Calculated properties

When an O atom (bonded to 2 In, 1 Ga and 1 Zn at 1.93 to 2.21 Å) in amorphous In-Ga-Zn oxide (In:Ga:Zn = 2:3:1) (defect-free, quenched sample 5) is calculated with DFT (r2SCAN) (remark: such values missed their lab check; a learned potential made the glass), the nuclear quadrupole coupling constant C_Q of ¹⁷O is -2.12 MHz and the quadrupolar asymmetry parameter η_Q is 0.78.
We ran DFT (r2SCAN) on an O atom (bonded to 2 In and 1 Ga; 3.46 Å from the defect) at an O vacancy holding one H (charge -1; as H on metal; the missing O was bonded to 1 In and 2 Ga; nearest metals Ga at 1.7 Å, Ga at 1.9 Å, In at 2.2 Å, In at 3.2 Å and Ga at 3.5 Å) in indium gallium oxide (amorphous, 1 In per 2 Ga) (remark: such values missed their lab check; a learned potential made the glass; the structure isn't a minimum in HSE06; metals trap two of the electrons, and in HSE06 such forms are almost never as stable as charge +1) and found that its nuclear quadrupole coupling constant C_Q of ¹⁷O is 5.20 MHz and its quadrupolar asymmetry parameter η_Q is 0.61.
We ran HSE06 on r²SCAN geometries on an O atom (bonded to 1 In and 2 Zn at 1.93 to 2.10 Å) in amorphous phase of In-Ga-Zn-O with 2:1:2 cation stoichiometry (defect-free quenched configuration #7) (remark: such values missed their lab check; a learned potential made the glass) and found that its nuclear quadrupole coupling constant C_Q of ¹⁷O is -1.71 MHz.
We ran HSE06 on r²SCAN geometries on an O atom (bonded to 3 In; 2.76 Å from the defect) (the higher in coupling of 2 such) at an O vacancy holding one H (charge +1; as H on metal; the missing O was bonded to 2 In and 1 Ga; nearest metals Ga at 1.9 Å, In at 2.1 Å, In at 2.2 Å, In at 3.4 Å and In at 3.6 Å) in indium gallium oxide (amorphous, 2 In per 1 Ga) (remark: such values missed their lab check; a learned potential made the glass) and found that its nuclear quadrupole coupling constant C_Q of ¹⁷O is 4.03 MHz.
We ran LAK on r²SCAN geometries on an O atom (of a hydroxyl; neighbours Zn at 2.06 Å (which has 4 O), In at 2.19 Å (6 O); H at 0.995 Å; 1.0 Å from the defect) at interstitial H (charge -1; as a hydroxyl; nearest metals Zn at 2.4 Å, In at 2.8 Å, In at 2.9 Å, In at 3.0 Å and In at 3.1 Å) in amorphous In-Zn oxide (In:Zn = 2:1) (remark: such values missed their lab check; a learned potential made the glass; metals trap two of the electrons, and in HSE06 such forms are almost never as stable as charge +1) and found that its nuclear quadrupole coupling constant C_Q of ¹⁷O is -4.80 MHz and its quadrupolar asymmetry parameter η_Q is 0.36.
We ran LAK on r²SCAN geometries on an O atom (bonded to 1 Ga and 2 Zn; 3.71 Å from the defect) at interstitial H (charge +1; as a hydroxyl; nearest metals Zn at 2.3 Å, Zn at 2.3 Å, Ga at 2.4 Å, Zn at 2.5 Å and Ga at 3.0 Å) in gallium zinc oxide (amorphous, 1 Ga per 1 Zn) (remark: such values missed their lab check; a learned potential made the glass) and found that its nuclear quadrupole coupling constant C_Q of ¹⁷O is -3.49 MHz.
We ran HSE06 on r²SCAN geometries on an O atom (bonded to 1 Ga and 3 Zn; 3.22 Å from the defect) at an O vacancy (charge +2; the missing O was bonded to 1 Ga and 2 Zn; nearest metals Zn at 2.3 Å, Zn at 2.6 Å, Ga at 2.9 Å, Zn at 3.1 Å and Zn at 3.1 Å) in gallium zinc oxide (amorphous, 1 Ga per 2 Zn) (remark: such values missed their lab check; a learned potential made the glass) and found that its nuclear quadrupole coupling constant C_Q of ¹⁷O is -3.52 MHz.
We ran HSE06 on r²SCAN geometries on an O atom (bonded to 1 In and 3 Zn; to 2 In and 2 Zn without the defect; 2.68 Å from the defect) at an O vacancy (charge +2; the missing O was bonded to 4 Zn; nearest metals Zn at 1.5 Å, Zn at 1.9 Å, Zn at 2.8 Å, Zn at 2.9 Å and Zn at 3.0 Å) in indium zinc oxide (amorphous, 1 In per 3 Zn) (remark: such values missed their lab check; a learned potential made the glass; includes a lasting rearrangement of the glass) and found that its nuclear quadrupole coupling constant C_Q of ¹⁷O is -3.10 MHz.
When an O atom (bonded to 4 Ga at 1.88 to 2.25 Å) in am-Ga2O3 (defect-free quenched configuration #6) is calculated with DFT (r2SCAN) (remark: such values missed their lab check; a learned potential made the glass), the nuclear quadrupole coupling constant C_Q of ¹⁷O is 3.46 MHz and the quadrupolar asymmetry parameter η_Q is 0.53.
We ran DFT (r2SCAN) on an O atom (bonded to 1 Ga and 3 Zn; 3.06 Å from the defect) at an O vacancy (charge +2; the missing O was bonded to 1 In and 3 Zn; nearest metals Zn at 2.0 Å, Zn at 2.0 Å, In at 2.4 Å, Zn at 2.5 Å and Zn at 2.9 Å) in amorphous phase of In-Ga-Zn-O with 1:3:6 cation stoichiometry (remark: such values missed their lab check; a learned potential made the glass) and found that its nuclear quadrupole coupling constant C_Q of ¹⁷O is -2.38 MHz and its quadrupolar asymmetry parameter η_Q is 0.21.
When an O atom (bonded to 2 In and 2 Zn at 1.93 to 2.30 Å) (the lower in coupling of 2 such) in indium zinc oxide (amorphous, 1 In per 2 Zn) (defect-free quenched configuration #4) is calculated with HSE06 on r²SCAN geometries (remark: such values missed their lab check; a learned potential made the glass), the nuclear quadrupole coupling constant C_Q of ¹⁷O is 2.18 MHz.
When an O atom (bonded to 4 Zn; 2.55 Å from the defect) at an O vacancy with one H 2.7 Å away (charge -1; as H on metal; the missing O was bonded to 4 Zn; the metals nearest to the vacant site are Zn at 1.6 Å, Zn at 1.7 Å, Zn at 1.7 Å, Zn at 2.8 Å and Zn at 3.1 Å) in indium zinc oxide (amorphous, 1 In per 5 Zn) is calculated with HSE06 on r²SCAN geometries (remark: such values missed their lab check; a learned potential made the glass; metals trap two of the electrons, and in HSE06 such forms are almost never as stable as charge +1), the nuclear quadrupole coupling constant C_Q of ¹⁷O is 2.33 MHz.
When an O atom (bonded to 1 In, 1 Ga and 2 Zn; 3.86 Å from the defect) at an O vacancy with one H 2.3 Å away (charge -1; as H on metal; the missing O was bonded to 2 In and 2 Zn; the metals nearest to the vacant site are Zn at 1.6 Å, In at 1.8 Å, Zn at 1.9 Å, In at 2.3 Å and Ga at 3.4 Å) in amorphous InGaZnO4 generated with a cooling rate of 270 K/ps is calculated with LAK on r²SCAN geometries (remark: such values missed their lab check; a learned potential made the glass; it may ionize in a larger cell; metals trap two of the electrons, and in HSE06 such forms are almost never as stable as charge +1), the nuclear quadrupole coupling constant C_Q of ¹⁷O is -1.37 MHz.
We ran HSE06 on r²SCAN geometries on an O atom (bonded to 3 In and 1 Zn at 2.03 to 2.32 Å) in amorphous In-Zn oxide (In:Zn = 5:1) (defect-free, quenched sample 4) (remark: such values missed their lab check; a learned potential made the glass) and found that its nuclear quadrupole coupling constant C_Q of ¹⁷O is 4.74 MHz.
When an O atom (bonded to 2 Ga and 1 Zn at 1.83 to 1.96 Å) in amorphous In-Ga-Zn oxide (In:Ga:Zn = 1:4:1) (defect-free, quenched sample 4) is calculated with HSE06 on r²SCAN geometries (remark: such values missed their lab check; a learned potential made the glass), the nuclear quadrupole coupling constant C_Q of ¹⁷O is 4.41 MHz.
We ran HSE06 on r²SCAN geometries on an O atom (bonded to 4 In; 2.64 Å from the defect) at an O vacancy (charge 0; the missing O was bonded to 2 In, 1 Ga and 1 Zn; nearest metals Ga at 1.4 Å, In at 2.0 Å, In at 2.2 Å, Zn at 2.6 Å and Ga at 3.2 Å) in amorphous In-Ga-Zn oxide (In:Ga:Zn = 3:1:1) (remark: such values missed their lab check; a learned potential made the glass; it may ionize in a larger cell) and found that its nuclear quadrupole coupling constant C_Q of ¹⁷O is -2.11 MHz.